Computed values

According to r²SCAN+SOC + Boltzmann transport with a constant relaxation time, BaMg2Pb2 (space group P4/nmm) (r2SCAN-relaxed structure) (remark: the same calculation in r2SCAN missed its lab check on Hall coefficients for a constant mean free path; the mean Hall coefficient's sign depends on the scattering that is assumed; so anisotropic that a polycrystal's value can lie far from the mean) has an ordinary weak-field Hall coefficient at 295 K (negative if electron-like) (field along a) of -24.3 ×10⁻¹⁰ m³/C, an ordinary weak-field Hall coefficient at 295 K (negative if electron-like) (field along c) of 0.299 ×10⁻¹⁰ m³/C and an ordinary weak-field Hall coefficient at 295 K (negative if electron-like) (averaged over directions) of -16.1 ×10⁻¹⁰ m³/C. According to HSE06 + Boltzmann transport with a constant mean free path, AuPb2 (space group I4/mcm) (r2SCAN-relaxed structure) (remark: the same calculation in r2SCAN missed its lab check) has an ordinary weak-field Hall coefficient at 295 K (negative if electron-like) (field along a) of -1.68 ×10⁻¹⁰ m³/C, an ordinary weak-field Hall coefficient at 295 K (negative if electron-like) (field along c) of 1.91 ×10⁻¹⁰ m³/C and an ordinary weak-field Hall coefficient at 295 K (negative if electron-like) (averaged over directions) of -0.485 ×10⁻¹⁰ m³/C.